First-principles data

Cd$_{2}$MgS$_{2}$Se [Imm2, No. 44] was studied in HSE06@PBE, where its theoretical minimum direct band gap equals 2.495 eV.
the indium gallium aluminum arsenide InGaAl3As5 [R3m] (-0.75% biaxial strain in the (0001) plane) was studied in PBE, where its direction-averaged hole mass m$_{h}$ (harmonic mean) equals 0.148 mₑ, its strain energy equals 1.202 meV atom⁻¹ and its mean in-plane stress σ$_{∥}$ (positive = tensile) equals -1.058 GPa.
An atomically thin sheet of Sb$_{2}$S$_{3}$ was studied in PBE, where its theoretical E$_{g}$ equals 0.7 eV.
Within optB88-vdW, In$_{4}$PAs$_{3}$ [Pc, No. 7] (remark: doubtful: it includes the strain energy of another functional's geometry) is found to have a configurational energy (Pmm2 ordering taken as zero) of 0.057 meV atom⁻¹.
Within r2SCAN, MoRu [P-3m1] is found to have a mean atomic volume of 15 A^3/atom.
BiVS$_{4}$ [P$\bar{6}$m2, No. 187] (-2.4% uniaxial deformation along [1$\bar{1}$00]) was studied in LDA, where its DOS within ~0.2 eV of E$_{F}$ equals 0.701 states/eV per atom, its spin polarization near E$_{F}$ equals -28.10 % and its highest spin moment of any atom equals 0.783 Bohr magnetons.
Within PBEsol, PtCu [P4/mmm, No. 123] (at p = 9 GPa) is found to have a dilatation ΔV/V of -3.600 %.
An atomically thin sheet of NiO (biaxial strain ε$_{∥}$ = +1%) was studied in PBE, where its net magnetization equals 0.6 μB/atom.
Sc$_{2}$O$_{3}$ [R3m, No. 160] (-1.2% uniaxial deformation along [11$\bar{2}$0]) was studied in WC, where its theoretical E$_{g}$ equals 2.9 eV. In experiments on unstrained Sc2O3 (Ia-3), the band gap is 6.0 eV (approximate).
Within LDA, NaMnAs [P4/nmm, No. 129] (under biaxial strain of +1.2% in the (110) plane) (remark: doubtful: the gap is so narrow that the bands may be inverted) is found to have an effective mass of electrons of 1.47 mₑ.
Within r2SCAN, GaAlNP [Cm, No. 8] is found to have a theoretical E$_{g}$ of 0.4 eV.
A sheet of Ge2Bi3SbTe8 (-3% biaxial strain in its plane) was studied in HSE06@PBE, where its E$_{vac}$ − E$_{VBM}$ equals 4.7 eV.